DFT results

We ran r2SCAN meta-GGA on the H-H pair (Hᵢ–Hᵢ) in 4H-SiC (space group P6₃mc, No. 186) (4H polytype, charge 0, C3v symmetry, local vibrational mode: the highest of 3, mainly a stretch of H-H) and found that its fractional contribution of one of the defect's two hydrogen atoms to the kinetic energy of the mode is 0.52, its fraction of the mode's kinetic energy on the other of the two defect H atoms is 0.48 and its angle between the c axis and the displacement of one of the two H atoms in the defect is 1 deg.

We ran r2SCAN meta-GGA on Pt on Si's site next to interstitial C in diamond cubic Si (space group Fd-3m) (charge +1, Cs symmetry, local vibrational mode: the 2nd highest of 2) and found that its KE(defect C)/KE(mode) is 0.72, its fractional contribution to the mode kinetic energy from a Si neighbour 1.84 Å away from the C of the defect is 0.16, its fractional contribution to the mode kinetic energy from a Si neighbour 1.81 Å away from the C of the defect is 0.12 and its vibration angle of the defect's C atom from a ⟨100⟩ direction is 13 deg.

When a vacancy of Ga next to interstitial H in wurtzite GaN (space group P63mc) (charge -2, Cs symmetry, local vibrational mode: the 2nd highest of 4, a bend or wag of H across its bond to N) is calculated with r2SCAN meta-GGA, the KE(defect H)/KE(mode) is 0.90, the modal KE fraction (N neighbour, 1.03 Å from defect H) is 0.08 and the vibration angle of the defect's H atom with respect to the c-axis is 20 deg.

When a H interstitial in HfO₂ (space group Pca2₁, No. 29) (charge -1, C1 symmetry, local vibrational mode: the 2nd highest of 3) is calculated with r2SCAN meta-GGA, the KE(defect H)/KE(mode) is 0.96.